DFT results

## O2* → 2 O* on EtCp/Rh(211) at 1.7 EtCp nm⁻², slab cell with a surface area of 1.78 nm²
RPBE//rev-vdW-DF2 results
remark: the clean surface's value is doubtful; the clean surface's cell may differ in width
coverage-induced shift of the transition-state energy from its clean-surface value, both relative to the gas phase: -0.15 eV

## Ru(0001), with a quarter layer of O in hcp hollows (2×2), Cl atom (bonded to W, and to 2 Ru of the surface) of intact adsorbed WCl5, coverage 0.99 per nm²
RPBE ΔSCF on r2SCAN+rVV10 geometries results
remark: not checked against measurements
Cl 2p3/2 binding energy shift relative to Cl bonded to H in gas-phase HCl (work function of the adsorbate-free surface added): -3.35 eV

## aqueous [Hf(C2H4NO2)(C2H5NO2)(OH)(H2O)3]²⁺, pentagonal bipyramidal, singlet, ligand bound by 1 amine N and 2 carboxyl O, protonated at amine N; ligand, in any protonation state: glycinate
ωB97M-V/SMD//B3LYP-D4 with no outer waters results
Hf charge in Knizia's intrinsic atomic orbital scheme: 1.73 e
intrinsic atomic orbital (IAO) charge of the C2H4NO2 ligand: -0.38 e
intrinsic atomic orbital (IAO) charge of the C2H5NO2 ligand: 0.40 e
average intrinsic atomic orbital (IAO) charge per coordinated water molecule: 0.19 e
IAO charge on the hydroxide ligand: -0.34 e
charge of the most positive hydrogen atom in the intrinsic atomic orbital basis: 0.450 e

## 180° ferroelectric domain wall parallel to (010) in the polar orthorhombic (Pca2_1) phase of ZrO2, tetragonal distortion flipped, polar layers in registry (local Pbca), strain perpendicular to P of 0% along a, -3% along b
GGA-PBEsol results
remark: not checked against measurements
Em of the whole wall for one step, with O retained in its cation tetrahedron: 483.9 mJ/m²
polarisation jump ΔP across the wall, oxygen not leaving its cation tetrahedron: 121.6 μC/cm2